At the r²SCAN level, an In atom (bonded to 4 O; to 5 O without the defect; 2.22 Å from the defect) at an O vacancy (charge 0; the missing O was bonded to 3 In and 1 Zn; nearest metals Zn at 1.7 Å, In at 1.8 Å, In at 2.2 Å, In at 2.6 Å and Zn at 3.5 Å) in amorphous multicomponent oxide with In, Ga and Zn cations in a mole ratio of 2:1:1 (remark: such values missed their lab check, which had only other elements; a learned potential made the glass) shows a ¹¹⁵In quadrupolar coupling constant C_Q of -249 MHz and an asymmetry parameter of the nuclear quadrupole interaction of 0.81.
At the LAK on r²SCAN geometries level, an In atom (with a share of the trapped electrons; neighbours O at 2.14, 2.18, 2.19, 2.22 and 2.38 Å; nearest metal Ga at 2.68 Å; 1.9 Å from the defect) at an O vacancy (charge 0; the missing O was bonded to 2 In and 2 Ga; nearest metals Ga at 1.5 Å, In at 1.9 Å, In at 2.3 Å, Ga at 2.5 Å and Ga at 3.4 Å) in a-InGaO (In:Ga = 1:2) (remark: such values missed their lab check, which had only other elements; a learned potential made the glass) shows a ¹¹⁵In quadrupolar coupling constant C_Q of -272 MHz and an asymmetry parameter of the nuclear quadrupole interaction of 0.47.
According to LAK on r²SCAN geometries, an In atom (bonded to 5 O; 2.51 Å from the defect) at an O vacancy holding two H (charge +2; as one H on metal and a hydroxyl; the missing O was bonded to 2 In and 2 Zn; nearest metals In at 2.2 Å, In at 2.6 Å, Zn at 2.7 Å, Zn at 3.0 Å and In at 3.8 Å) in amorphous multicomponent oxide with In, Ga and Zn cations in a mole ratio of 2:1:2 (remark: such values missed their lab check, which had only other elements; a learned potential made the glass; the structure isn't a minimum in HSE06) has a ¹¹⁵In quadrupolar coupling constant C_Q of 205 MHz.
At the HSE06 on r²SCAN geometries level, an In atom (bonded to 6 O; 2.54 Å from the defect) at interstitial H (charge +1; as a hydroxyl; nearest metals Zn at 2.2 Å, In at 2.5 Å, In at 2.6 Å, Ga at 2.6 Å and In at 2.7 Å) in non-crystalline InGaZnO4 (remark: such values missed their lab check, which had only other elements; a learned potential made the glass) shows a ¹¹⁵In quadrupolar coupling constant C_Q of -103 MHz.
At the r²SCAN level, an In atom (bonded to 5 O; 2.75 Å from the defect) at interstitial H (charge +1; as a hydroxyl; nearest metals Zn at 2.5 Å, Zn at 2.5 Å, In at 2.8 Å, In at 2.9 Å and In at 3.1 Å) in a-InZnO (In:Zn = 1:1) (remark: such values missed their lab check, which had only other elements; a learned potential made the glass) shows a ¹¹⁵In quadrupolar coupling constant C_Q of -110 MHz and an asymmetry parameter of the nuclear quadrupole interaction of 0.80.
According to HSE06 on r²SCAN geometries, an In atom (bonded to 5 O at 2.05 to 2.23 Å) in non-crystalline In2O3 (pristine structure from quench run 2) (remark: such values missed their lab check, which had only other elements; a learned potential made the glass) has a ¹¹⁵In quadrupolar coupling constant C_Q of -148 MHz.
According to r²SCAN, an In atom (bonded to 6 O; 2.96 Å from the defect) at an O vacancy holding two H (charge +2; as one H on metal and a hydroxyl; the missing O was bonded to 1 In and 2 Ga; nearest metals Ga at 1.7 Å, Ga at 2.2 Å, In at 2.4 Å, In at 3.2 Å and Ga at 3.4 Å) in a-InGaO (In:Ga = 3:1) (remark: such values missed their lab check, which had only other elements; a learned potential made the glass; includes a lasting rearrangement of the glass) has a ¹¹⁵In quadrupolar coupling constant C_Q of 216 MHz and an asymmetry parameter of the nuclear quadrupole interaction of 0.31.
According to LAK on r²SCAN geometries, an In atom (bonded to 6 O; 3.50 Å from the defect) at interstitial H (charge -1; as a hydroxyl; nearest metals Ga at 2.3 Å, Zn at 2.5 Å, Zn at 2.5 Å, Zn at 2.5 Å and Ga at 2.6 Å) in amorphous multicomponent oxide with In, Ga and Zn cations in a mole ratio of 4:2:3 (remark: such values missed their lab check, which had only other elements; a learned potential made the glass; it may ionize in a larger cell; metals trap two of the electrons, and in HSE06 such forms are almost never as stable as charge +1) has a ¹¹⁵In quadrupolar coupling constant C_Q of -219 MHz.
At the LAK on r²SCAN geometries level, an In atom (bonded to 6 O; 3.41 Å from the defect) at an O vacancy holding one H (charge -1; as H on metal; the missing O was bonded to 3 In and 1 Zn; nearest metals In at 1.7 Å, Zn at 2.1 Å, In at 2.5 Å, In at 2.6 Å and In at 3.4 Å) in amorphous multicomponent oxide with In, Ga and Zn cations in a mole ratio of 5:1:3 (remark: such values missed their lab check, which had only other elements; a learned potential made the glass; it may ionize in a larger cell; metals trap two of the electrons, and in HSE06 such forms are almost never as stable as charge +1) shows a ¹¹⁵In quadrupolar coupling constant C_Q of -271 MHz.
According to HSE06 on r²SCAN geometries, an In atom (with a share of the trapped electrons; neighbours O at 2.13, 2.21 and 2.46 Å; nearest metal Ga at 2.89 Å; 3.28 Å from the defect) at interstitial H (charge -1; as a hydroxyl; nearest metals Ga at 2.4 Å, Zn at 2.6 Å, In at 2.7 Å, Ga at 2.8 Å and In at 2.9 Å) in amorphous multicomponent oxide with In, Ga and Zn cations in a mole ratio of 3:2:1 (remark: such values missed their lab check, which had only other elements; a learned potential made the glass; it may ionize in a larger cell; metals trap two of the electrons, and in HSE06 such forms are almost never as stable as charge +1; the sign means little, as η is near 1) has a ¹¹⁵In quadrupolar coupling constant C_Q of -311 MHz and an asymmetry parameter of the nuclear quadrupole interaction of 0.96.
According to LAK on r²SCAN geometries, an In atom (bonded to 6 O; 3.94 Å from the defect) at an O vacancy (charge 0; the missing O was bonded to 3 In and 1 Zn; nearest metals In at 1.5 Å, Zn at 1.8 Å, In at 2.3 Å, In at 2.9 Å and Zn at 3.3 Å) in amorphous multicomponent oxide with In, Ga and Zn cations in a mole ratio of 5:1:6 (remark: such values missed their lab check, which had only other elements; a learned potential made the glass) has a ¹¹⁵In quadrupolar coupling constant C_Q of -89 MHz.
According to HSE06 on r²SCAN geometries, an In atom (bonded to 6 O; to 5 O without the defect; 3.69 Å from the defect) at interstitial H (charge +1; as a hydroxyl; nearest metals In at 2.6 Å, In at 2.6 Å, In at 2.7 Å, In at 3.2 Å and In at 3.5 Å) in amorphous multicomponent oxide with In, Ga and Zn cations in a mole ratio of 4:1:1 (remark: such values missed their lab check, which had only other elements; a learned potential made the glass; the structure isn't a minimum in HSE06) has a ¹¹⁵In quadrupolar coupling constant C_Q of -251 MHz.
According to HSE06 on r²SCAN geometries, an In atom (bonded to 6 O; 3.66 Å from the defect) at an O vacancy holding one H (charge +1; as H on metal; the missing O was bonded to 1 In, 1 Ga and 2 Zn; nearest metals Zn at 2.0 Å, Zn at 2.0 Å, In at 2.5 Å, Ga at 2.9 Å and Ga at 3.2 Å) in amorphous multicomponent oxide with In, Ga and Zn cations in a mole ratio of 3:1:2 (remark: such values missed their lab check, which had only other elements; a learned potential made the glass) has a ¹¹⁵In quadrupolar coupling constant C_Q of 295 MHz.
According to r²SCAN, an In atom (bonded to 5 O; 3.66 Å from the defect) at an O vacancy holding one H (charge +1; as H on metal; the missing O was bonded to 1 In, 2 Ga and 1 Zn; nearest metals Ga at 1.8 Å, In at 2.0 Å, Ga at 2.5 Å, Zn at 2.6 Å and Ga at 3.7 Å) in amorphous multicomponent oxide with In, Ga and Zn cations in a mole ratio of 1:2:1 (remark: such values missed their lab check, which had only other elements; a learned potential made the glass) has a ¹¹⁵In quadrupolar coupling constant C_Q of -308 MHz and an asymmetry parameter of the nuclear quadrupole interaction of 0.28.
According to HSE06 on r²SCAN geometries, an In atom (bonded to 5 O at 2.10 to 2.25 Å) in amorphous multicomponent oxide with In, Ga and Zn cations in a mole ratio of 3:1:1 (pristine structure from quench run 2) (remark: such values missed their lab check, which had only other elements; a learned potential made the glass) has a ¹¹⁵In quadrupolar coupling constant C_Q of -182 MHz.
According to LAK on r²SCAN geometries, an In atom (with a share of the trapped electrons; neighbours O at 2.14, 2.21 and 2.30 Å; nearest metal Zn at 2.83 Å; 2.73 Å from the defect) at interstitial H (charge -1; as a hydroxyl; nearest metals Zn at 2.5 Å, Zn at 2.5 Å, Zn at 2.6 Å, In at 2.7 Å and In at 2.7 Å) in amorphous multicomponent oxide with In, Ga and Zn cations in a mole ratio of 2:1:3 (remark: such values missed their lab check, which had only other elements; a learned potential made the glass; metals trap two of the electrons, and in HSE06 such forms are almost never as stable as charge +1; includes a lasting rearrangement of the glass) has a ¹¹⁵In quadrupolar coupling constant C_Q of -388 MHz and an asymmetry parameter of the nuclear quadrupole interaction of 0.20.
At the r²SCAN level, an In atom (bonded to 6 O; 3.86 Å from the defect) at interstitial H (charge +1; as a hydroxyl; nearest metals Ga at 2.4 Å, Ga at 2.4 Å, In at 2.9 Å, In at 3.1 Å and Ga at 3.1 Å) in amorphous In-Ga-Zn oxide (In:Ga:Zn = 2:2:1) (remark: such values missed their lab check, which had only other elements; a learned potential made the glass) shows a ¹¹⁵In quadrupolar coupling constant C_Q of 126 MHz and an asymmetry parameter of the nuclear quadrupole interaction of 0.89.
According to r²SCAN, an In atom (bonded to 6 O; to 5 O without the defect; 3.51 Å from the defect) at an O vacancy holding two H (charge +2; as one H on metal and a hydroxyl; the missing O was bonded to 2 In, 1 Ga and 1 Zn; nearest metals Ga at 1.8 Å, In at 2.2 Å, Zn at 2.5 Å, In at 2.5 Å and In at 3.6 Å) in amorphous multicomponent oxide with In, Ga and Zn cations in a mole ratio of 2:3:1 (remark: such values missed their lab check, which had only other elements; a learned potential made the glass) has a ¹¹⁵In quadrupolar coupling constant C_Q of 373 MHz and an asymmetry parameter of the nuclear quadrupole interaction of 0.28.
At the LAK on r²SCAN geometries level, an In atom (bonded to 5 O at 2.01 to 2.27 Å) in a-InZnO (In:Zn = 1:2) (pristine structure from quench run 2) (remark: such values missed their lab check, which had only other elements; a learned potential made the glass) shows a ¹¹⁵In quadrupolar coupling constant C_Q of -204 MHz.
According to r²SCAN, an In atom (bonded to 5 O and 1 H; to 5 O without the defect; 2.09 Å from the defect) at interstitial H (charge -1; as H on metal; nearest metals In at 1.9 Å, In at 2.1 Å, In at 3.6 Å, In at 3.7 Å and In at 3.8 Å) in amorphous In-Zn oxide (In:Zn = 2:1) (remark: such values missed their lab check, which had only other elements; a learned potential made the glass; usually not the lowest form at this charge) has a ¹¹⁵In quadrupolar coupling constant C_Q of -137 MHz and an asymmetry parameter of the nuclear quadrupole interaction of 0.36.
At the HSE06 on r²SCAN geometries level, an In atom (bonded to 6 O; 2.82 Å from the defect) at interstitial H (charge -1; as a hydroxyl; nearest metals In at 2.6 Å, Ga at 2.6 Å, Ga at 2.8 Å, In at 2.8 Å and In at 3.1 Å) in amorphous multicomponent oxide with In, Ga and Zn cations in a mole ratio of 10:1:1 (remark: such values missed their lab check, which had only other elements; a learned potential made the glass; it may ionize in a larger cell; metals trap two of the electrons, and in HSE06 such forms are almost never as stable as charge +1; includes a lasting rearrangement of the glass) shows a ¹¹⁵In quadrupolar coupling constant C_Q of 195 MHz.
At the r²SCAN level, an In atom (bonded to 5 O and 1 H; to 6 O without the defect; 1.96 Å from the defect) at interstitial H (charge -1; as H on metal; nearest metals In at 1.9 Å, In at 2.0 Å, Ga at 2.6 Å, In at 2.9 Å and Ga at 3.4 Å) in amorphous In-Ga oxide (In:Ga = 1:1) (remark: such values missed their lab check, which had only other elements; a learned potential made the glass; usually not the lowest form at this charge; includes a lasting rearrangement of the glass) shows a ¹¹⁵In quadrupolar coupling constant C_Q of 137 MHz and an asymmetry parameter of the nuclear quadrupole interaction of 0.33.
At the HSE06 on r²SCAN geometries level, an In atom (bonded to 6 O; 3.18 Å from the defect) at an O vacancy holding one H (charge -1; as H on metal; the missing O was bonded to 1 In and 3 Zn; nearest metals Zn at 1.5 Å, Zn at 1.7 Å, Zn at 1.8 Å, Zn at 2.6 Å and Zn at 2.9 Å) in a-InZnO (In:Zn = 1:3) (remark: such values missed their lab check, which had only other elements; a learned potential made the glass; metals trap two of the electrons, and in HSE06 such forms are almost never as stable as charge +1) shows a ¹¹⁵In quadrupolar coupling constant C_Q of -127 MHz.